Simulation summary

- YZn2AlGa [Pma2], 2 + 2 superlattice: TASK density of states within about 0.4 eV of the Fermi energy 0.210 states/eV per atom
- HfPdRuCu [No. 123], 1/1 SL: PET-OMAD-S (machine-learned potential) heat of formation -0.50 eV atom⁻¹
- LiCuSiS3 [No. 1], 1/1 SL: SevenNet-0 (machine-learned potential) elastic-constant Debye temperature T_D 324.3 K
- V3Mo3Si2 [No. 148], 2/2 SL: HSE06 heat of formation -0.54 eV atom⁻¹
- Cr3Sn [No. 223]: LDA density of states within about 0.4 eV of the Fermi energy 0.958 states/eV per atom
- AgAuCu2Co2Sn2 [Pmmm], 1 + 1 superlattice: PBEsol bulk elastic modulus 155 GPa
- Cs2NiRhS4 [No. 10], 3/3 SL: r²SCAN calculated density 5.179 g/cm^3, mean nearest-neighbour distance 2.637 angstrom, length of lattice vector a 6.403 angstrom, unit cell dimension b 11.16 angstrom, unit cell dimension c 7.766 angstrom, ∠(a, c) of the conventional cell 105.6 deg
- YPtPdIn [P63mc]: PBEsol heat of formation -0.92 eV atom⁻¹